First-principles data

Q: What does r2SCAN+rVV10 give for Ba2ZnSbP (P21/m)?
A: The r.m.s. amplitude of vibration of antimony parallel to the a axis at 298 K is 0.118 angstrom, the square root of the b-axis mean-square displacement of Sb at 298 K is 0.097 angstrom, the rms thermal displacement of Sb atoms parallel to c at 298 K is 0.125 angstrom, the r.m.s. amplitude of vibration of phosphorus parallel to the a axis at 298 K is 0.114 angstrom, the square root of the b-axis mean-square displacement of P at 298 K is 0.105 angstrom and the rms thermal displacement of P atoms parallel to c at 298 K is 0.119 angstrom.

Task: estimate the r2SCAN + SOC result for hole-type charge carriers in Bi3InTa4O16 (P1).
Answer: Seebeck coefficient α for a doping density of 1e+18/cm³ at 900 K 739 μV/K, Seebeck coefficient α for a doping density of 1e+19/cm³ at 900 K 540 μV/K, Seebeck coefficient α for a doping density of 1e+20/cm³ at 900 K 342 μV/K and Seebeck coefficient α for a doping density of 1e+21/cm³ at 900 K 138 μV/K